formula & space group & system & functional & remark & result \\
\hline
reaction AgCl(NH3)(g) + e⁻ → Ag(NH3)(g) + Cl⁻(g) & - & - & PBE0-D3(BJ)//ωB97X-D3(BJ) & not checked against measurements & thermochemical reaction threshold ΔE(0 K) 0.60 eV \\
amorphous In-Ga-Zn oxide (In:Ga:Zn = 2:3:1) & - & O atom (neighbours Ga at 1.84 Å (which has 3 O), Ga at 1.89 Å (4 O), Ga at 2.04 Å (6 O); 2.95 Å from the defect) at an O vacancy holding one H (charge +1; as H on metal; the missing O was bonded to 1 In and 2 Ga; nearest metals Ga at 1.7 Å, In at 2.0 Å, Ga at 2.8 Å, Ga at 2.9 Å and Ga at 3.3 Å) & r2SCAN & such values missed their lab check; a learned potential made the glass & ¹⁷O QCC (C_Q) 5.43 MHz; asymmetry ηQ of the quadrupole coupling tensor 0.27 \\
amorphous InGaZnO4 generated with a cooling rate of 270 K/ps & - & O atom (bonded to 1 In and 2 Ga at 1.80 to 2.16 Å), defect-free, quenched sample 5 & r2SCAN with semicore states & such values missed their lab check; a learned potential made the glass & ¹⁷O QCC (C_Q) 4.62 MHz \\
amorphous Si2N2O network & - & reaction Si-O + H2 → Si-H + H-O of one molecule with one Si-O bond, at one 1.63 Å bond picked for a low transition state, with the attacked Si bonded to 3 O and 1 N, and the leaving O to 2 Si at an angle of 120° to the bond & r2SCAN+rVV10 & this method missed its lab check on reaction energies; a learned potential made the glass; the attacked bond doesn't fully break & reaction energy ΔE referenced to the isolated molecule and the bare glass, negative if favorable 0.39 eV \\
amorphous Al2O3 with 7.2 OH per nm² & - & reaction [C4H9O3P]H* + HfCl4 → [C4H9O3P]HfCl3* + HCl at a full inhibitor layer of butylphosphonic acid (bound by BuPO3H2 + OH* → PC4H10O3* + H2O; 5.4 per nm²), less one molecule per cell,, 1.11 nm² cell, gas at 10 Pa & transition-state theory on optB88-vdW//r2SCAN+rVV10 & not checked against measurements; one patch of a glass that a learned potential made; the reference layer relaxed to a lower form; the slab has a lower form; with estimated vibrations & Arrhenius activation energy for reaction from the adsorbed state (250 °C) 0.62 eV; lg(k/s⁻¹) for the reaction starting from the adsorbed state, 250 °C 7.1; log10 of the fraction of impinging molecules that react at 250 °C -1.5 \\
ZrCuSi & No. 62 & r2SCAN structure, axes b < a < c & HSE06 + Boltzmann transport with a constant mean free path & not checked against measurements & three-axis-averaged transverse orbital Δρ/ρ(0) at Bℓ = 100 T nm (ℓ the mean free path) 1.5 %; three-axis-averaged transverse orbital Δρ/ρ(0) at Bℓ = 1000 T nm (ℓ the mean free path) 44 %; longitudinal orbital MR ratio [ρ(B) − ρ(0)]/ρ(0) at Bℓ = 100 T nm, three-axis mean 1.0 %; longitudinal orbital MR ratio [ρ(B) − ρ(0)]/ρ(0) at Bℓ = 1000 T nm, three-axis mean 28 % \\
CuAu-ordered GaAlAs2 & P-4m2 & Se on As's site, an ordered alloy, in the growth that favours it most, with chemical potentials relative to the elements of -1.45 eV for Se and -0.9 eV for As & r2SCAN with HSE06 band edges & not checked against measurements & E_f(q = +1, EF = E_VBM) -0.58 eV; E_f(q = -1, EF = E_VBM) 3.19 eV; midgap formation energy 0.34 eV \\
gas-phase ion-pair formation e⁻ + Hf(OMe)3 → Hf(OMe)2⁺ + OCH3⁻ + e⁻ & - & - & r2SCAN-D4//ωB97X-D3(BJ) & not checked against measurements & thermochemical reaction threshold ΔE(0 K) 9.53 eV \\
Ru(cyclo-CCHCHCHCH)* → Ru* + cyclo-CCHCHCHCH* on Ru(0001) & - & - & rev-vdW-DF2 & - & Ru-C bond length in the transition state (breaking bond) 2.68 Å; modulus of the imaginary harmonic frequency of the transition structure on a rigid slab 141 1/cm; net QTAIM charge on the adsorbate in the transition state -0.51 e; zero-point energy contribution to the forward activation barrier -0.03 eV \\
3R-MoS2 & - & substitutional Cl on the S site, on the 3a site with 3 Mo neighbours at a mean 2.40 Å & r2SCAN+rVV10 with HSE06 band edges & this method missed its lab check on levels & ZPL energy for hole capture by the 0 charge state 0.96 eV \\
the Al adatom on Al-terminated D022 Al3Nb(103) & - & ideal cut, lowest-energy termination & RPBE & the same calculation in r2SCAN missed its lab check on pure metals' adatoms; uses lower magnetic states in which it wasn't relaxed; this ideal face wouldn't be stable in equilibrium & migration energy along [010] 0.85 eV; migration barrier across [010] 0.86 eV \\
oxygen monovacancy in the near-interface region of nitrogen-incorporated SiO2 on the 4H-SiC polar faces & - & 5.4 Å into the amorphous SiO2 from interface 2, the C face, (000-1), of 4H-SiC against nitrided SiO2, at a site bonded to 2 Si & TASK & one site in one model; one charge is only metastable; a lower state of another sort isn't counted; the same calculation in HSE06 missed its lab check & +1/0 trap level above the valence band edge of 4H-SiC -0.14 eV \\
P63mc 4H-SiC with 0.781% substitution of C by Sn (3.8×10²⁰ cm⁻³) & - & periodic array of neutral dopants, site beside 4 Si (hexagonal), at the undoped r2SCAN lattice, site symmetry 3m, no spin-orbit coupling & TASK on r2SCAN geometries & not checked against measurements & calculated EC − EV of the undoped host 2.955 eV \\
amorphous In-Ga-Zn-O (In:Ga:Zn = 1:3:2) & - & O atom (bonded to 4 Zn at 1.93 to 2.05 Å), defect-free, quenched sample 2 & LAK on r2SCAN geometries & such values missed their lab check; a learned potential made the glass & ¹⁷O QCC (C_Q) -1.88 MHz \\
clean (110) surface of tungsten & - & one impact of a neutral 15 eV Ar atom, incident along the normal, aimed at a point 0.1 Å from the highest W atom, on a line that passes 0.10 Å from W at the top and 1.48 Å from W 2.1 Å below the top, slab at 0 K, depths below the host's highest atom, negative above it & r2SCAN molecular dynamics & one trajectory, not a mean & projectile depth after 1.3 fs -4.29 Å; projectile depth after 8.9 fs -3.64 Å; projectile depth after 16.6 fs -2.99 Å; projectile depth after 24.3 fs -2.34 Å; projectile depth after 34.8 fs -1.63 Å; projectile depth after 36.4 fs -1.60 Å \\
gaseous CH2NH2 & - & name: aminomethyl radical & ωB97M-V//ωB97X-D3(BJ) & - & change in cation energy upon geometry optimization from the neutral structure -0.88 eV \\
uncovered (111) face of CoSi2 with a terminal silicon–cobalt–silicon trilayer & - & surface Si atom (bonded to 3 Co and 2 Si, and to F of the adsorbate; 0.1 Å below the adsorbate-free surface's top heavy atom) beside reacted MoF6 (split into F4Mo (on Co and Si) and 2 × F (on Si)), coverage 0.91 per nm² & r2SCAN+rVV10 & other products may be lower & distance from Si to its nearest bonded Co neighbour 2.34 Å; largest bonded Si–Co distance 2.37 Å; bond distance R(Si–Si) 2.50 Å; bond length between surface Si and adsorbate F 1.60 Å \\
H_i defect in amorphous In-Ga-Zn oxide, cation ratio In:Ga:Zn = 4:1:1 & - & charge -1, as a hydroxyl whose O is bonded to In at 2.16 Å, In at 2.32 Å, In at 2.48 Å, with the next O 1.89 Å from H & r2SCAN & a learned potential made the glass; this method's wavenumbers just missed their lab check & ω(O-H), harmonic stretch 3366 1/cm; d(O–H) 0.983 Å; q_Bader(H) 0.58 e \\
regular Ga-O bond near the interface of amorphous Al2O3 on β-Ga2O3(-201) & - & 1.8 Å into the β-Ga2O3 from interface 1, total charge 0, reaction: Ga-O + H2 → Ga-H + H-O & RPBE + transition-state theory with a kT/h prefactor & one path at one site in one model; an end point may not be fully relaxed; the reactants have a lower arrangement; not checked against measurements & order of magnitude, log10(k/s⁻¹), of the forward rate with zero-point vibrational energy correction at 125 °C -1.5; order of magnitude, log10(k/s⁻¹), of the forward rate with zero-point vibrational energy correction at 400 °C 4.6 \\
first transition state in the aqueous cleavage of the B-O bond of B(OH)2-OSi(OH)3 (a cluster model of borosilicate glass) by H2SO4 & - & 3 further explicit waters, etchant at 1 mol/L, its parts already together, associative path; at this point: B-O forms and 2 H transfers & B3LYP-D4/C-PCM & - & distance between the central B and the leaving O 1.381 Å; magnitude of the unstable-mode frequency 231 1/cm; forming B–O bond distance 1.953 Å; angle between the incoming and leaving groups at the reaction center 103 degrees \\
Si–O bond cleavage at Si(OH)2-O in the Si(OH)2O(SiH2O) ring (a cluster model of strained SiO2) by H3PO4 in aqueous solution & - & 3 further explicit waters, etchant at 1 mol/L, associative path & ωB97M-V/SMD//B3LYP-D4 & this method missed its lab check; the change with temperature is unreliable & Gibbs free energy barrier at 80 °C (largest rise from the reactants or any preceding minimum) 36.3 kJ/mol; log10(k_Eyring/s⁻¹) per bond at 80 °C with 1 mol/L etchant 7.5; Gibbs free energy barrier at 160 °C (largest rise from the reactants or any preceding minimum) 54.1 kJ/mol; log10(k_Eyring/s⁻¹) per bond at 160 °C with 1 mol/L etchant 6.4 \\
wurtzite GaN with Ca on 16.7% of the cation sites and Ta on 8.33% of the cation sites & - & stress-free, one quasi-random Ga36Ca8Ta4N48 cell & r2SCAN & not checked against measurements & a-axis lattice parameter 3.309 Å; lattice parameter c 5.293 Å \\
gas-phase addition reaction of MoO2Br2 with SiH4 giving MoH(O)(SiH3O)Br2 & - & - & ωB97M-V//ωB97X-D3(BJ) & not checked against measurements & activation enthalpy at 298 K relative to the separated reactants on the singlet surface 86.6 kJ/mol \\
wurtzite GaN & P63mc & As on N's site next to a vacancy of N, charge 0, spin 1/2, about Cs symmetry, nucleus: Ga with 4 N at 1.92 to 1.94 Å, 6.19 Å from the atom with the most spin & DD-PBE0 on HSE06 geometries & the isotropic part lacks core polarization & isotropic hyperfine parameter a(⁶⁹Ga) 58.5 MHz; anisotropic part (A∥ − a_iso)/2 of the ⁶⁹Ga hyperfine interaction 5.02 MHz \\
Zr(NEtMe)4 adsorbed on TiN(111), with a full layer of O in the places of the next N & - & coverage 0.68 per nm², intact & r2SCAN+rVV10 & an idealized termination; a bond of the surface opens & surface deformation energy 1.48 eV; molecular deformation energy on adsorption 0.78 eV; E_int between the deformed adsorbate and surface -4.42 eV; nonlocal dispersion component of E_ads -0.85 eV \\
gas-phase reaction PCl2(NiPr2) → PCl2 + NiPr2 & - & - & a collision-limit estimate on CCSD(T)//PBE0-D3(BJ) & not checked against measurements & maximum possible log10 k∞ at 200 °C, k∞ in s⁻¹ -12.9; maximum possible log10 k∞ at 300 °C, k∞ in s⁻¹ -7.1; maximum possible log10 k∞ at 400 °C, k∞ in s⁻¹ -3.0 \\
Al3Sc & No. 221 & substitutional Ge on the Al site & r2SCAN + defect scattering theory & not checked against measurements & residual resistivity increase per at.% of defects, dilute limit 1.50 μΩ cm per at.% \\
AlMe2Cl adsorbed on amorphous Ta2O5 with 4.7 OH per nm² & - & coverage 0.79 per nm², intact & HSE06-D3//r2SCAN+rVV10 & not checked against measurements; one small patch, and a learned potential made the glass; the surface is metastable, as it has a lower form & energy of adsorption from one-half of an isolated [(CH3)2AlCl]2 molecule -1.60 eV \\
a-Si3N4 surface bearing 4.3 NH2 groups and 4.3 NH groups per nm² & - & reaction [C11H19O2]* + Hf(NMe2)4 → NMe2* + [C11H19O2]Hf(NMe2)3 (Hf(NMe2)4 = tetrakis(dimethylamido)hafnium) at a full inhibitor layer of 2,2,6,6-tetramethyl-3,5-heptanedione (enol) (bound by Hthd + NH2* → C11H19O2* + NH3; 1.7 per nm²), less one molecule per cell,, 1.16 nm² cell, gas at 10 Pa & transition-state theory on r2SCAN+rVV10 & not checked against measurements; from a constrained structure, not a true saddle; its edge-sharing tetrahedra may be unusually reactive; one patch of a glass that a learned potential made; other bonds change too; the reference layer relaxed to a lower form; the slab has a lower form; with estimated vibrations & log10 of the pre-exponential factor for the reaction from the adsorbed state in s⁻¹ at 250 °C 7.4; lg(k/s⁻¹) for the reaction starting from the adsorbed state, 250 °C -41.5 \\
amorphous form of Ga2O3 & - & Ga atom (with a share of the trapped electrons; neighbours O at 1.86, 1.90 and 1.98 Å; nearest metal Ga at 2.36 Å; 3.91 Å from the defect) at an O vacancy holding one H (charge -1; as H on metal; the missing O was bonded to 3 Ga; nearest metals Ga at 1.6 Å, Ga at 1.9 Å, Ga at 2.4 Å, Ga at 3.2 Å and Ga at 3.5 Å) & HSE06 ΔSCF on r2SCAN geometries & not checked against measurements; a learned potential made the glass; metals trap two of the electrons, and in HSE06 such forms are almost never as stable as charge +1; without the cell's charged background, about 0.2 eV higher per unit of positive charge & Ga 2p core-level binding energy shift relative to the Ga average in the defect-free film -0.30 eV \\
amorphous SiO2 with a surface Si-CH3 density of 4.1 nm⁻² & - & etch step (*O)2Si(CH3)2 + HF(g) + HF(g) → (*O)SiF(CH3)2 + *OH + HF(g) (HF breaking the Si-O back bond, with a second HF as the proton's relay), at the Si that starts bonded to O at 1.64, O at 1.65, C at 1.84 and C at 1.85 Å, whose 1.65 Å bond breaks, 1.45 nm² cell & HSE06-D3(BJ)//r2SCAN+rVV10 with a ωB97M-V cluster correction & not checked against measurements; a better way to the gas may need less; may include the release of crowding strain; one patch of a glass that a learned potential made; one site of one small amorphous model & desorption energy E_des of the volatile product 0.18 eV \\
cubic InAs & No. 216 & substitutional Ge on the In site, charge +1 & HSE06 & - & diagonal element of the isotropic on-site force-constant matrix of Ge 10.3 eV/Å² \\